Relaxed structures from a DFT study of the reaction O-Si(SiCl3)(OH)2* + H2O → O-Si(OH)3* + SiHCl3 (co-reactant's ligand exchange; following O-H* + Si2Cl6 → O-Si(SiCl3)Cl2* + HCl and then O-Si(SiCl3)Cl2* + H2O → O-Si(SiCl3)Cl(OH)* + HCl and then O-Si(SiCl3)Cl(OH)* + H2O → O-Si(SiCl3)(OH)2* + HCl; the grafted Si is bonded to one O of the surface; SiCl3 = trichlorosilyl) on α-cristobalite SiO2(101) with 4.9 single silanols per nm²

They can include metastable forms, forms that only their symmetry keeps from distorting, and reference structures, such as a clean host or a free molecule. Many lattices were held, and may come from another functional. Learned potentials proposed many of the starting structures, and made any amorphous part.

A slab (3 Cl, 17 H, 66 O and 34 Si atoms), relaxed in r2SCAN+rVV10 with the first 40 atoms held:
120
Lattice="12.8567 0 0 -2.0524 12.6918 0 0 0 25" pbc="T T F"
H 7.08 2.814 6
H 3.353 5.987 6
H -0.375 9.16 6
H 8.755 12.333 6
H 1.73 0.184 6.474
H 10.859 3.357 6.474
H 7.132 6.53 6.474
H 3.405 9.703 6.474
O 5.86 1.102 7.332
O 2.133 4.275 7.332
O 11.262 7.448 7.332
O 7.535 10.621 7.332
Si 6.589 2.542 7.355
Si 2.862 5.715 7.355
Si -0.866 8.888 7.355
Si 8.264 12.061 7.355
Si 2.254 0.294 7.843
O 9.266 0.518 7.774
Si 11.383 3.467 7.843
O 5.539 3.691 7.774
Si 7.656 6.64 7.843
O 1.812 6.864 7.774
Si 3.929 9.813 7.843
O 10.942 10.037 7.774
O 0 2.816 7.898
O 9.129 5.989 7.898
O 5.402 9.162 7.898
O 1.675 12.335 7.898
Si 5.232 0.017 8.345
O 2.383 1.84 8.29
Si 1.505 3.19 8.345
O 11.512 5.013 8.29
Si 10.634 6.363 8.345
O 7.785 8.186 8.29
Si 6.907 9.536 8.345
O 4.058 11.358 8.29
O 7.806 2.577 8.414
O 4.078 5.75 8.414
O 0.351 8.923 8.414
O 9.48 12.096 8.414
Si 9.11 1.722 8.847
Si 1.645 8.065 8.848
O 10.409 2.679 8.863
Si 5.379 4.891 8.855
O 6.678 5.852 8.866
O 2.957 9.012 8.871
Si 10.78 11.238 8.85
O -0.772 12.192 8.867
O 5.27 0.629 9.84
O 1.554 3.844 9.817
O 10.659 7.027 9.816
O 6.899 10.132 9.849
O 8.954 1.138 10.342
O 5.207 4.298 10.349
O 1.38 7.492 10.333
O 10.569 10.663 10.344
O 0.174 2.112 11.206
O 9.215 5.358 11.21
Si 4.649 0.363 11.305
Si 0.914 3.551 11.262
Si 10.017 6.761 11.268
Si 6.317 9.935 11.34
O 1.856 11.617 11.298
O 5.536 8.523 11.448
O -0.142 4.718 11.619
O 3.603 1.546 11.65
O 9.008 7.958 11.662
O 5.317 11.155 11.693
Si 1.939 7.622 11.843
Si 9.489 1.388 11.851
Si 5.711 4.48 11.88
O 3.413 6.966 11.899
Si -1.718 10.841 11.851
O -0.252 10.188 11.975
O 10.948 0.743 12.091
O 7.194 3.882 12.098
O 9.622 2.958 12.196
Si 8.732 4.298 12.344
O 5.809 6.045 12.275
O 2.102 9.164 12.308
O -1.581 12.399 12.254
O 5.823 0.429 12.422
Si 12.5 1.089 12.353
O 2.084 3.582 12.378
O 11.197 6.748 12.374
Si 4.895 7.368 12.387
O 7.531 10.005 12.407
Si 1.269 10.555 12.38
Si -0.363 5.858 12.749
O 8.433 0.659 12.826
Si 3.387 2.704 12.764
O 4.68 3.674 12.831
O 0.935 6.822 12.83
Si 8.827 9.111 12.784
O 10.125 10.07 12.846
Si 5.134 12.335 12.788
O -0.14 1.785 13.811
O 8.944 4.967 13.814
O 4.75 7.857 13.93
O 1.39 11.206 13.857
H 0.76 1.731 14.166
O 3.007 2.043 14.203
H 9.851 4.937 14.154
O -0.74 5.161 14.172
O 8.498 8.481 14.246
H -0.367 4.288 14.348
O 5.02 11.722 14.273
H 8.801 7.587 14.436
H 5.506 8.186 14.446
H 3.502 1.267 14.492
H 1.97 10.734 14.484
H 3.534 9.009 14.78
O 3.382 9.837 15.281
H 6.884 9.846 15.469
Si 4.747 10.707 15.495
O 5.964 9.619 15.644
Cl 4.821 0.557 16.944
Si 4.409 12.079 17.336
Cl 8.075 0.61 17.586
Cl 4.077 11.056 19.062

A slab (18 H, 67 O and 33 Si atoms), relaxed in r2SCAN+rVV10 with the first 40 atoms held:
118
Lattice="12.8567 0 0 -2.0524 12.6918 0 0 0 25" pbc="T T F"
H 7.08 2.814 6
H 3.353 5.987 6
H -0.375 9.16 6
H 8.755 12.333 6
H 1.73 0.184 6.474
H 10.859 3.357 6.474
H 7.132 6.53 6.474
H 3.405 9.703 6.474
O 5.86 1.102 7.332
O 2.133 4.275 7.332
O 11.262 7.448 7.332
O 7.535 10.621 7.332
Si 6.589 2.542 7.355
Si 2.862 5.715 7.355
Si -0.866 8.888 7.355
Si 8.264 12.061 7.355
Si 2.254 0.294 7.843
O 9.266 0.518 7.774
Si 11.383 3.467 7.843
O 5.539 3.691 7.774
Si 7.656 6.64 7.843
O 1.812 6.864 7.774
Si 3.929 9.813 7.843
O 10.942 10.037 7.774
O 0 2.816 7.898
O 9.129 5.989 7.898
O 5.402 9.162 7.898
O 1.675 12.335 7.898
Si 5.232 0.017 8.345
O 2.383 1.84 8.29
Si 1.505 3.19 8.345
O 11.512 5.013 8.29
Si 10.634 6.363 8.345
O 7.785 8.186 8.29
Si 6.907 9.536 8.345
O 4.058 11.358 8.29
O 7.806 2.577 8.414
O 4.078 5.75 8.414
O 0.351 8.923 8.414
O 9.48 12.096 8.414
Si 9.11 1.722 8.847
Si 1.644 8.065 8.847
O 10.409 2.68 8.863
Si 5.378 4.89 8.856
O 6.677 5.851 8.866
O 2.958 9.01 8.872
Si 10.781 11.239 8.85
O -0.772 12.192 8.867
O 5.284 0.631 9.838
O 1.563 3.847 9.814
O 10.659 7.025 9.818
O 6.888 10.128 9.852
O 8.958 1.141 10.343
O 5.204 4.293 10.348
O 1.362 7.496 10.33
O 10.576 10.668 10.347
O 0.186 2.104 11.192
O 9.217 5.354 11.212
Si 4.667 0.351 11.3
Si 0.923 3.543 11.257
Si 10.026 6.754 11.272
O 1.886 11.598 11.285
Si 6.325 9.93 11.352
O 5.555 8.513 11.474
O 3.605 1.523 11.638
O -0.138 4.704 11.615
O 9.02 7.948 11.682
O 5.323 11.14 11.731
O 3.413 6.952 11.845
Si 1.941 7.61 11.833
Si 9.494 1.388 11.852
Si 5.706 4.469 11.881
Si -1.704 10.846 11.851
O -0.236 10.199 11.974
O 10.955 0.747 12.09
O 7.193 3.876 12.094
O 9.625 2.958 12.203
Si 12.507 1.092 12.347
Si 8.729 4.295 12.343
O 5.799 6.03 12.283
O 2.106 9.148 12.314
O -1.572 12.403 12.262
O 5.833 0.425 12.423
O 2.092 3.568 12.374
O 11.21 6.733 12.374
Si 4.88 7.354 12.385
O 7.558 10.012 12.399
Si 1.29 10.549 12.374
Si -0.352 5.841 12.749
O 8.443 0.658 12.827
Si 3.391 2.679 12.754
O 4.682 3.649 12.831
O 0.947 6.804 12.828
Si 8.847 9.116 12.789
Si 5.142 12.335 12.813
O 10.146 10.071 12.851
O -0.131 1.805 13.798
O 8.93 4.971 13.813
O 1.422 11.214 13.846
O 4.682 7.814 13.925
H 0.774 1.762 14.145
O 3.011 1.99 14.182
H 9.833 4.939 14.161
O -0.719 5.132 14.168
H -0.39 4.234 14.304
O 8.535 8.507 14.266
O 5.026 11.764 14.308
H 3.409 1.132 14.374
H 8.694 7.568 14.411
H 5.4 8.234 14.442
H 2.026 10.757 14.467
H 3.509 9.047 14.764
H 6.895 9.703 15.28
O 3.399 9.869 15.279
O 5.965 9.535 15.469
Si 4.8 10.69 15.48
O 4.74 11.555 16.844
H 4.54 11.091 17.659

A slab (18 H, 67 O and 33 Si atoms), relaxed in r2SCAN+rVV10 with the first 40 atoms held:
118
Lattice="12.8567 0 0 -2.0524 12.6918 0 0 0 25" pbc="T T F"
H 7.08 2.814 6
H 3.353 5.987 6
H -0.375 9.16 6
H 8.755 12.333 6
H 1.73 0.184 6.474
H 10.859 3.357 6.474
H 7.132 6.53 6.474
H 3.405 9.703 6.474
O 5.86 1.102 7.332
O 2.133 4.275 7.332
O 11.262 7.448 7.332
O 7.535 10.621 7.332
Si 6.589 2.542 7.355
Si 2.862 5.715 7.355
Si -0.866 8.888 7.355
Si 8.264 12.061 7.355
Si 2.254 0.294 7.843
O 9.266 0.518 7.774
Si 11.383 3.467 7.843
O 5.539 3.691 7.774
Si 7.656 6.64 7.843
O 1.812 6.864 7.774
Si 3.929 9.813 7.843
O 10.942 10.037 7.774
O 0 2.816 7.898
O 9.129 5.989 7.898
O 5.402 9.162 7.898
O 1.675 12.335 7.898
Si 5.232 0.017 8.345
O 2.383 1.84 8.29
Si 1.505 3.19 8.345
O 11.512 5.013 8.29
Si 10.634 6.363 8.345
O 7.785 8.186 8.29
Si 6.907 9.536 8.345
O 4.058 11.358 8.29
O 7.806 2.577 8.414
O 4.078 5.75 8.414
O 0.351 8.923 8.414
O 9.48 12.096 8.414
Si 9.11 1.723 8.846
Si 1.643 8.065 8.847
O 10.409 2.68 8.863
Si 5.378 4.89 8.856
O 6.677 5.852 8.866
O 2.957 9.01 8.871
Si 10.781 11.239 8.85
O -0.772 12.192 8.867
O 5.285 0.63 9.838
O 1.562 3.846 9.815
O 10.658 7.026 9.818
O 6.886 10.128 9.852
O 8.958 1.14 10.343
O 5.204 4.294 10.349
O 1.363 7.496 10.331
O 10.575 10.668 10.347
O 0.185 2.102 11.192
O 9.216 5.355 11.211
Si 4.667 0.349 11.3
Si 0.923 3.542 11.257
Si 10.026 6.754 11.272
O 1.886 11.596 11.282
Si 6.325 9.93 11.353
O 5.556 8.513 11.477
O 3.605 1.522 11.636
O -0.137 4.703 11.616
O 9.02 7.948 11.683
O 5.323 11.14 11.732
O 3.413 6.953 11.849
Si 1.94 7.61 11.834
Si 9.494 1.388 11.851
Si 5.706 4.469 11.882
Si -1.704 10.845 11.851
O -0.236 10.197 11.971
O 10.955 0.746 12.089
O 7.193 3.876 12.093
O 9.625 2.958 12.2
Si 12.507 1.091 12.347
Si 8.729 4.295 12.342
O 5.798 6.03 12.286
O 2.106 9.148 12.316
O -1.572 12.401 12.263
O 5.831 0.422 12.425
O 2.092 3.565 12.374
O 11.209 6.732 12.374
Si 4.88 7.354 12.389
O 7.559 10.013 12.397
Si 1.289 10.549 12.373
Si -0.352 5.84 12.749
O 8.442 0.66 12.826
Si 3.391 2.676 12.753
O 4.682 3.648 12.83
O 0.947 6.804 12.829
Si 8.846 9.117 12.789
Si 5.142 12.335 12.813
O 10.147 10.069 12.851
O -0.132 1.804 13.799
O 8.932 4.969 13.812
O 1.418 11.217 13.844
O 4.682 7.816 13.928
H 0.772 1.758 14.147
O 3.013 1.986 14.181
H 9.834 4.934 14.161
O -0.72 5.133 14.169
H -0.386 4.238 14.309
O 8.526 8.51 14.265
O 5.031 11.766 14.31
H 3.409 1.127 14.371
H 8.707 7.577 14.422
H 5.398 8.235 14.447
H 2.022 10.761 14.466
H 3.502 9.051 14.763
H 6.887 9.708 15.28
O 3.393 9.875 15.276
O 5.959 9.54 15.479
Si 4.793 10.694 15.481
O 4.723 11.56 16.845
H 4.487 11.099 17.652

A slab (18 H, 67 O and 33 Si atoms), relaxed in r2SCAN+rVV10 with the first 40 atoms held:
118
Lattice="12.8567 0 0 -2.0524 12.6918 0 0 0 25" pbc="T T F"
H 7.08 2.814 6
H 3.353 5.987 6
H -0.375 9.16 6
H 8.755 12.333 6
H 1.73 0.184 6.474
H 10.859 3.357 6.474
H 7.132 6.53 6.474
H 3.405 9.703 6.474
O 5.86 1.102 7.332
O 2.133 4.275 7.332
O 11.262 7.448 7.332
O 7.535 10.621 7.332
Si 6.589 2.542 7.355
Si 2.862 5.715 7.355
Si -0.866 8.888 7.355
Si 8.264 12.061 7.355
Si 2.254 0.294 7.843
O 9.266 0.518 7.774
Si 11.383 3.467 7.843
O 5.539 3.691 7.774
Si 7.656 6.64 7.843
O 1.812 6.864 7.774
Si 3.929 9.813 7.843
O 10.942 10.037 7.774
O 0 2.816 7.898
O 9.129 5.989 7.898
O 5.402 9.162 7.898
O 1.675 12.335 7.898
Si 5.232 0.017 8.345
O 2.383 1.84 8.29
Si 1.505 3.19 8.345
O 11.512 5.013 8.29
Si 10.634 6.363 8.345
O 7.785 8.186 8.29
Si 6.907 9.536 8.345
O 4.058 11.358 8.29
O 7.806 2.577 8.414
O 4.078 5.75 8.414
O 0.351 8.923 8.414
O 9.48 12.096 8.414
Si 9.111 1.723 8.846
Si 10.773 11.237 8.849
O 10.409 2.68 8.864
Si 5.379 4.893 8.856
O 6.68 5.85 8.865
Si 1.648 8.065 8.853
O 2.956 9.017 8.869
O -0.773 12.185 8.868
O 5.265 0.622 9.843
O 1.553 3.822 9.83
O 10.678 7.021 9.815
O 6.909 10.157 9.837
O 8.95 1.148 10.344
O 1.433 7.487 10.347
O 10.498 10.661 10.331
O 5.199 4.33 10.361
O 0.162 2.098 11.229
O 9.205 5.341 11.181
Si 10.003 6.748 11.247
Si 4.618 0.365 11.299
Si 0.911 3.534 11.278
O 5.486 8.523 11.326
Si 6.287 9.933 11.306
O 1.776 11.645 11.281
O 3.609 1.581 11.633
O -0.139 4.715 11.622
O 8.981 7.942 11.601
O 5.299 11.156 11.67
Si 11.064 10.809 11.839
Si 9.463 1.391 11.861
Si 5.687 4.523 11.896
Si 1.917 7.66 11.881
O -0.326 10.149 11.894
O 10.92 0.753 12.117
O 7.169 3.922 12.124
O 3.394 7.038 12.074
O 9.585 2.959 12.224
Si 8.715 4.313 12.341
O 5.784 6.087 12.303
O 2.042 9.212 12.312
Si 1.166 10.577 12.345
O -1.635 12.362 12.261
O 5.78 0.392 12.429
Si 12.48 1.07 12.369
O 2.064 3.558 12.414
O 11.161 6.726 12.376
Si 4.916 7.445 12.396
O 7.472 9.946 12.405
Si -0.384 5.856 12.746
O 8.394 0.659 12.817
Si 3.393 2.704 12.782
O 4.658 3.713 12.844
O 0.889 6.85 12.833
Si 8.773 9.054 12.761
O 10.062 10.028 12.843
Si 5.107 12.317 12.782
O -0.144 1.751 13.832
O 8.948 5.018 13.796
O 1.177 11.239 13.815
O 4.987 8.09 13.902
H 9.858 4.976 14.13
H 0.756 1.678 14.184
O 3.076 2.01 14.216
O -0.755 5.149 14.168
O 8.429 8.325 14.175
H -0.379 4.277 14.335
H 8.719 7.41 14.277
H 5.879 8.212 14.256
O 5.024 11.674 14.256
H 3.598 1.243 14.496
H 1.71 10.774 14.487
H 3.637 9.369 14.862
O 3.196 10.102 15.323
Si 4.095 11.442 15.559
O 3.006 12.641 15.774
H 5.252 0.545 16.503
H 5.987 11.283 16.748
O 5.04 11.368 16.876

A slab (18 H, 67 O and 33 Si atoms), relaxed in r2SCAN+rVV10 with the first 40 atoms held:
118
Lattice="12.8567 0 0 -2.0524 12.6918 0 0 0 25" pbc="T T F"
H 7.08 2.814 6
H 3.353 5.987 6
H -0.375 9.16 6
H 8.755 12.333 6
H 1.73 0.184 6.474
H 10.859 3.357 6.474
H 7.132 6.53 6.474
H 3.405 9.703 6.474
O 5.86 1.102 7.332
O 2.133 4.275 7.332
O 11.262 7.448 7.332
O 7.535 10.621 7.332
Si 6.589 2.542 7.355
Si 2.862 5.715 7.355
Si -0.866 8.888 7.355
Si 8.264 12.061 7.355
Si 2.254 0.294 7.843
O 9.266 0.518 7.774
Si 11.383 3.467 7.843
O 5.539 3.691 7.774
Si 7.656 6.64 7.843
O 1.812 6.864 7.774
Si 3.929 9.813 7.843
O 10.942 10.037 7.774
O 0 2.816 7.898
O 9.129 5.989 7.898
O 5.402 9.162 7.898
O 1.675 12.335 7.898
Si 5.232 0.017 8.345
O 2.383 1.84 8.29
Si 1.505 3.19 8.345
O 11.512 5.013 8.29
Si 10.634 6.363 8.345
O 7.785 8.186 8.29
Si 6.907 9.536 8.345
O 4.058 11.358 8.29
O 7.806 2.577 8.414
O 4.078 5.75 8.414
O 0.351 8.923 8.414
O 9.48 12.096 8.414
Si 9.11 1.722 8.846
Si 1.644 8.066 8.847
Si 10.781 11.239 8.85
O 10.409 2.68 8.864
Si 5.378 4.89 8.855
O 6.677 5.852 8.866
O 2.958 9.011 8.872
O -0.772 12.192 8.867
O 5.283 0.631 9.838
O 1.561 3.848 9.815
O 10.655 7.026 9.818
O 6.887 10.131 9.851
O 8.958 1.133 10.34
O 5.207 4.292 10.348
O 1.365 7.495 10.329
O 10.579 10.663 10.345
O 0.181 2.112 11.196
O 9.217 5.362 11.223
Si 4.669 0.357 11.303
Si 0.923 3.549 11.259
Si 10.027 6.761 11.276
O 1.887 11.605 11.291
Si 6.327 9.937 11.352
O 5.562 8.519 11.484
O 3.609 1.53 11.641
O -0.133 4.714 11.619
O 9.024 7.957 11.691
O 5.322 11.146 11.73
Si 9.498 1.385 11.846
O 3.421 6.953 11.841
Si 1.949 7.613 11.829
Si -1.696 10.847 11.846
Si 5.712 4.47 11.879
O -0.23 10.196 11.973
O 10.958 0.74 12.085
O 7.197 3.873 12.094
O 9.631 2.956 12.185
O -1.563 12.405 12.247
Si 12.509 1.09 12.344
Si 8.734 4.29 12.345
O 5.807 6.032 12.278
O 2.118 9.152 12.306
O 5.835 0.431 12.425
O 2.093 3.572 12.375
O 11.215 6.745 12.375
Si 4.887 7.353 12.387
O 7.563 10.03 12.393
Si 1.295 10.549 12.376
Si -0.346 5.853 12.75
O 8.446 0.662 12.826
Si 3.394 2.687 12.756
O 4.685 3.657 12.831
O 0.956 6.813 12.829
Si 8.849 9.133 12.788
Si 5.144 12.34 12.813
O 10.154 10.077 12.851
O -0.13 1.788 13.802
O 8.94 4.943 13.823
O 4.684 7.805 13.929
O 1.424 11.201 13.853
H 0.775 1.746 14.147
O 3.014 2.007 14.188
H 9.846 4.912 14.164
O -0.719 5.155 14.174
H -0.353 4.278 14.341
O 8.509 8.543 14.268
O 5.032 11.768 14.309
H 3.44 1.17 14.406
H 5.403 8.224 14.446
H 8.776 7.642 14.477
H 2.036 10.746 14.467
H 3.521 9.044 14.758
H 6.904 9.69 15.254
O 3.41 9.867 15.273
O 5.974 9.534 15.462
Si 4.81 10.689 15.475
O 4.749 11.548 16.843
H 4.558 11.078 17.657

A slab (18 H, 67 O and 33 Si atoms), relaxed in r2SCAN+rVV10 with the first 40 atoms held:
118
Lattice="12.8567 0 0 -2.0524 12.6918 0 0 0 25" pbc="T T F"
H 7.08 2.814 6
H 3.353 5.987 6
H -0.375 9.16 6
H 8.755 12.333 6
H 1.73 0.184 6.474
H 10.859 3.357 6.474
H 7.132 6.53 6.474
H 3.405 9.703 6.474
O 5.86 1.102 7.332
O 2.133 4.275 7.332
O 11.262 7.448 7.332
O 7.535 10.621 7.332
Si 6.589 2.542 7.355
Si 2.862 5.715 7.355
Si -0.866 8.888 7.355
Si 8.264 12.061 7.355
Si 2.254 0.294 7.843
O 9.266 0.518 7.774
Si 11.383 3.467 7.843
O 5.539 3.691 7.774
Si 7.656 6.64 7.843
O 1.812 6.864 7.774
Si 3.929 9.813 7.843
O 10.942 10.037 7.774
O 0 2.816 7.898
O 9.129 5.989 7.898
O 5.402 9.162 7.898
O 1.675 12.335 7.898
Si 5.232 0.017 8.345
O 2.383 1.84 8.29
Si 1.505 3.19 8.345
O 11.512 5.013 8.29
Si 10.634 6.363 8.345
O 7.785 8.186 8.29
Si 6.907 9.536 8.345
O 4.058 11.358 8.29
O 7.806 2.577 8.414
O 4.078 5.75 8.414
O 0.351 8.923 8.414
O 9.48 12.096 8.414
Si 9.108 1.722 8.844
O 10.408 2.679 8.866
Si 5.377 4.893 8.851
O 6.682 5.847 8.867
Si 1.65 8.064 8.852
O 2.955 9.019 8.868
Si 10.776 11.239 8.852
O -0.773 12.189 8.867
O 5.255 0.624 9.844
O 1.556 3.83 9.822
O 10.673 6.996 9.829
O 6.92 10.167 9.83
O 8.922 1.147 10.337
O 5.18 4.323 10.35
O 1.453 7.471 10.342
O 10.533 10.676 10.344
Si 4.623 0.399 11.315
O 0.124 2.161 11.251
Si 0.913 3.576 11.274
O 9.229 5.364 11.29
Si 10.03 6.771 11.284
O 5.523 8.52 11.318
Si 6.295 9.946 11.298
O 1.76 11.691 11.325
O 3.625 1.627 11.641
O -0.114 4.781 11.601
O 9.021 7.98 11.62
O 5.291 11.156 11.65
Si 9.455 1.358 11.849
Si 5.693 4.514 11.872
Si 1.964 7.667 11.866
Si 11.089 10.848 11.856
O 10.92 0.719 12.046
O -0.308 10.179 11.953
O 7.164 3.862 12.059
O 3.439 7.04 12.064
O 9.582 2.927 12.237
Si 8.696 4.27 12.345
O 5.837 6.077 12.269
O 2.084 9.227 12.253
O -1.618 12.405 12.268
O 5.799 0.411 12.429
Si 12.461 1.092 12.358
O 2.069 3.586 12.401
O 11.193 6.758 12.408
Si 4.966 7.435 12.385
O 7.481 9.975 12.395
Si 1.202 10.583 12.37
O 8.407 0.627 12.823
Si 3.401 2.747 12.795
Si -0.335 5.895 12.756
O 0.943 6.877 12.842
Si 8.787 9.105 12.766
Si 5.105 12.297 12.789
O 4.671 3.748 12.857
O 10.073 10.079 12.855
O -0.123 1.693 13.848
O 8.906 4.952 13.828
O 5.052 8.056 13.897
O 1.287 11.16 13.876
H -0.339 2.617 14.021
O -0.574 5.131 14.177
H 5.941 8.237 14.233
O 8.424 8.388 14.183
O 5.011 11.623 14.237
O 3.225 2.07 14.257
H 8.875 7.562 14.382
H 2.338 1.746 14.457
H 11.369 5.154 14.482
H 1.821 10.609 14.488
H 8.463 4.511 14.559
H 3.742 9.255 14.875
H 4.467 0.124 15.226
O 3.258 9.974 15.317
Si 4.11 11.36 15.558
O 3.066 12.547 15.885
O 5.172 11.233 16.776
H 4.815 11.175 17.664
